compound & system & method & remark & initial-state O 1s binding energy relative to the average for oxygen in the defect-free film [eV] & initial-state contribution to the O 1s binding energy shift, referenced to the same atom with no defect present [eV] \\
\hline
amorphous In-Ga-Zn-O (In:Ga:Zn = 3:1:2) & O atom (bonded to 2 In, 1 Ga and 1 Zn; to 1 In, 1 Ga and 2 Zn without the defect; 2.26 Å from the defect) at an O vacancy holding two H (charge 0; as two H on metals; the missing O was bonded to 1 In, 1 Ga and 2 Zn; nearest metals Zn at 1.9 Å, Ga at 1.9 Å, Zn at 2.2 Å, In at 2.8 Å and Ga at 3.4 Å) & DFT (r2SCAN) & not checked against measurements; a learned potential made the glass; with the core hole its sign may differ & -0.78 & -0.65 \\
amorphous In-Ga oxide (In:Ga = 3:1) & O atom (bonded to 1 In and 2 Ga; 2.83 Å from the defect) at an O vacancy holding one H (charge +1; as H on metal; the missing O was bonded to 2 In and 2 Ga; nearest metals Ga at 2.0 Å, In at 2.1 Å, Ga at 2.3 Å, In at 2.7 Å and Ga at 3.3 Å) & DFT (r2SCAN) & not checked against measurements; a learned potential made the glass; without the cell's charged background, about 0.2 eV higher per unit of positive charge; with the core hole its sign may differ & 0.29 & 0.11 \\
a-InGaZnO$_{4}$ (cooling rate 270 K/ps) & O atom (bonded to 1 In and 2 Ga; 3.69 Å from the defect) at an O vacancy holding one H (charge -1; as H on metal; the missing O was bonded to 1 In, 1 Ga and 2 Zn; nearest metals Ga at 1.9 Å, Zn at 2.4 Å, Zn at 2.5 Å, In at 2.9 Å and Ga at 3.4 Å) & DFT (r2SCAN) & not checked against measurements; a learned potential made the glass; it may ionize in a larger cell; metals trap two of the electrons, and in HSE06 such forms are almost never as stable as charge +1; without the cell's charged background, about 0.2 eV higher per unit of positive charge; with the core hole its sign may differ & 0.61 & -0.07 \\
amorphous In-Ga-Zn-O (In:Ga:Zn = 1:1:4) & O atom (bonded to 1 In and 3 Zn; 2.91 Å from the defect) at interstitial H (charge +1; as a hydroxyl; nearest metals Ga at 2.5 Å, Zn at 2.5 Å, Zn at 2.5 Å, Zn at 2.6 Å and Zn at 2.9 Å) & DFT (r2SCAN) & not checked against measurements; a learned potential made the glass; without the cell's charged background, about 0.2 eV higher per unit of positive charge; with the core hole its sign may differ & 0.26 & 0.20 \\
In$_{2}$O$_{3}$ in the amorphous state & O atom (bonded to 4 In; 3.44 Å from the defect) at interstitial H (charge -1; as a hydroxyl; nearest metals In at 2.4 Å, In at 2.5 Å, In at 2.6 Å, In at 2.8 Å and In at 3.1 Å) & DFT (r2SCAN) & not checked against measurements; a learned potential made the glass; the structure isn't a minimum in HSE06; metals trap two of the electrons, and in HSE06 such forms are almost never as stable as charge +1; includes a lasting rearrangement of the glass; without the cell's charged background, about 0.2 eV higher per unit of positive charge; with the core hole its sign may differ & -0.13 & -0.14 \\
amorphous In-Zn-O with In:Zn = 1:3 & O atom (bonded to 1 In and 3 Zn; 3.40 Å from the defect) at an O vacancy holding one H (charge +1; as H on metal; the missing O was bonded to 2 In and 1 Zn; nearest metals Zn at 1.8 Å, In at 2.1 Å, Zn at 2.7 Å, In at 2.7 Å and Zn at 2.9 Å) & DFT (r2SCAN) & not checked against measurements; a learned potential made the glass; includes a lasting rearrangement of the glass; without the cell's charged background, about 0.2 eV higher per unit of positive charge; with the core hole its sign may differ & 0.17 & 0.14 \\
amorphous In-Ga-Zn-O (In:Ga:Zn = 3:1:1) & O atom (of a hydroxyl; neighbours In at 2.25 Å (which has 6 O), In at 2.37 Å (6 O); H at 0.968 Å; 0.97 Å from the defect) at interstitial H (charge -1; as a hydroxyl; nearest metals In at 2.7 Å, In at 2.7 Å, In at 3.0 Å, In at 3.3 Å and In at 3.5 Å) & DFT (r2SCAN) & not checked against measurements; a learned potential made the glass; it may ionize in a larger cell; metals trap two of the electrons, and in HSE06 such forms are almost never as stable as charge +1; without the cell's charged background, about 0.2 eV higher per unit of positive charge; with the core hole its sign may differ & 0.39 & 0.84 \\
amorphous In-Ga-Zn-O (In:Ga:Zn = 2:1:1) & O atom (bonded to 3 In; 3.51 Å from the defect) at an O vacancy holding two H (charge +2; as one H on metal and a hydroxyl; the missing O was bonded to 3 In; nearest metals In at 1.9 Å, In at 2.1 Å, In at 2.3 Å, In at 3.1 Å and Ga at 3.3 Å) & DFT (r2SCAN) & not checked against measurements; a learned potential made the glass; without the cell's charged background, about 0.2 eV higher per unit of positive charge; with the core hole its sign may differ & -0.56 & 0.34 \\